According to a collision-limit estimate on PBE0-D3(BJ), the gas-phase reaction RhCp(CO)(PMe3) → RhCp(PMe3) + CO (remark: not checked against measurements; a ground state's spin is unsure) has a log10 of an upper bound on the high-pressure rate constant in s⁻¹ at 200 °C of -9.7, a log10 of an upper bound on the high-pressure rate constant in s⁻¹ at 300 °C of -4.8 and a log10 of an upper bound on the high-pressure rate constant in s⁻¹ at 400 °C of -1.3. According to a collision-limit estimate on ωB97M(2)//PBE0-D3(BJ), the gas-phase reaction IrCp(CO)(PF3) → IrCp(PF3) + CO (remark: not checked against measurements) has a log10 of an upper bound on the high-pressure rate constant in s⁻¹ at 200 °C of -15.1, a log10 of an upper bound on the high-pressure rate constant in s⁻¹ at 300 °C of -9.3 and a log10 of an upper bound on the high-pressure rate constant in s⁻¹ at 400 °C of -5.1. According to a collision-limit estimate on r2SCAN-D4//PBE0-D3(BJ), the gas-phase reaction PCl2(SH) → PCl2 + SH (remark: not checked against measurements) has a log10 of an upper bound on the high-pressure rate constant in s⁻¹ at 200 °C of -10.2, a log10 of an upper bound on the high-pressure rate constant in s⁻¹ at 300 °C of -5.4 and a log10 of an upper bound on the high-pressure rate constant in s⁻¹ at 400 °C of -2.1. According to a collision-limit estimate on PBE0-D3(BJ), the gas-phase reaction Al(NMe2)(OH)2 → Al(OH)2 + NMe2 (remark: not checked against measurements) has a log10 of an upper bound on the high-pressure rate constant in s⁻¹ at 200 °C of -20.8, a log10 of an upper bound on the high-pressure rate constant in s⁻¹ at 300 °C of -13.9 and a log10 of an upper bound on the high-pressure rate constant in s⁻¹ at 400 °C of -9.0. At the a collision-limit estimate on CCSD(T)//PBE0-D3(BJ) level, the gas-phase reaction SeMe(CF3) → SeMe + CF3 (remark: not checked against measurements) shows a log10 of an upper bound on the high-pressure rate constant in s⁻¹ at 200 °C of -11.4, a log10 of an upper bound on the high-pressure rate constant in s⁻¹ at 300 °C of -6.2 and a log10 of an upper bound on the high-pressure rate constant in s⁻¹ at 400 °C of -2.6. At the a collision-limit estimate on ωB97M(2)//PBE0-D3(BJ) level, the gas-phase reaction Zn(NHtBu)2 → Zn(NHtBu) + NHtBu (remark: not checked against measurements) shows a log10 of an upper bound on the high-pressure rate constant in s⁻¹ at 200 °C of -17.3, a log10 of an upper bound on the high-pressure rate constant in s⁻¹ at 300 °C of -10.7 and a log10 of an upper bound on the high-pressure rate constant in s⁻¹ at 400 °C of -6.0. According to a collision-limit estimate on PBE0-D3(BJ), the gas-phase reaction Ga(iPr-fmd)3 → Ga(iPr-fmd)2 + iPr-fmd (iPr-fmd: N,N'-diisopropylformamidinato) (remark: not checked against measurements) has a log10 of an upper bound on the high-pressure rate constant in s⁻¹ at 200 °C of -15.9, a log10 of an upper bound on the high-pressure rate constant in s⁻¹ at 300 °C of -9.2 and a log10 of an upper bound on the high-pressure rate constant in s⁻¹ at 400 °C of -4.5. At the a collision-limit estimate on ωB97M-V//PBE0-D3(BJ) level, the gas-phase reaction SiMe3(CF3) → SiMe3 + CF3 (remark: not checked against measurements) shows a log10 of an upper bound on the high-pressure rate constant in s⁻¹ at 200 °C of -25.0, a log10 of an upper bound on the high-pressure rate constant in s⁻¹ at 300 °C of -17.3 and a log10 of an upper bound on the high-pressure rate constant in s⁻¹ at 400 °C of -11.8.